First-principles data

DFT (r2SCAN) gives the (10-11) surface of K6O in P63/m a surface formation energy of 0.13 J/m2.
DFT (r2SCAN) predicts that the (0001) surface plane of YNbB$_4$ in P6/mmm has a surface formation energy of 2.78 J/m2.